[DFT-PBEsol] Mg3LaPr2Ag3 in Amm2: formation energy = -0.2 eV/atom
[MACE-MPA-0+D3(BJ) (machine-learned potential)] C4Br6 in C2/m (remark: doubtful: it relaxed to a cell whose proportions differ from the given one's by over 8%): formation energy = 0.2 eV/atom
[BEEF-vdW] cesium arsenate in Imm2: formation energy = -1.7 eV/atom; vs lab value: Cs3AsO4 (phase not stated): formation enthalpy = -1668.5 kJ/mol (298.15 K)
[DFT (LDA)] TiVMo2O6 in R3 (remark: doubtful: it includes the strain energy of another functional's geometry): formation energy = -2.6 eV/atom
[MACE-MPA-0 (machine-learned potential)] cesium uranyl chloride in C2/m: formation energy = -2.4 eV/atom
[SevenNet-0 (machine-learned potential)] Ni2Pd2Cu in Cmcm: formation energy = 0.0 eV/atom
[PET-MAD-S 1.6 (machine-learned potential)] HfSi5C3Ge3 in P3m1: formation energy = 0.2 eV/atom
[DFT-HSE06] Sr2ScPt4Ga3 in P-4m2 (remark: doubtful: it includes the strain energy of another functional's geometry): formation energy = -1.0 eV/atom
[AM05] SnAg2SbBi2 in Cm (remark: doubtful: it includes the strain energy of another functional's geometry): formation energy = 0.0 eV/atom
[DFT-r2SCAN] BaPbZr2O6 in Pmm2: formation energy = -3.2 eV/atom
[DFT-r2SCAN] MgCu2In2S5 in Cc: formation energy = -0.8 eV/atom
[DFT-HSE06] Sr4PBiO in I4mm: formation energy = -1.6 eV/atom
[PET-OMat-S (machine-learned potential)] AuZn2 in Immm (remark: doubtful): formation energy = -0.2 eV/atom
[DFT-HSE06] Sr4N2FCl in R-3m: formation energy = -1.7 eV/atom
[BEEF-vdW] ordered Rb1.5K0.5CuP in Pm: formation energy = -0.3 eV/atom
[PET-OMat-S (machine-learned potential)] ordered GaSbP1.25As0.75 in Pmm2: formation energy = 0.0 eV/atom